First-principles data

1. AuIrTi₆ (space group Pm-3): PET-MAD-S 1.6 (machine-learned potential) lowest optical phonon at the zone centre (negative if imaginary) 111.3 cm⁻¹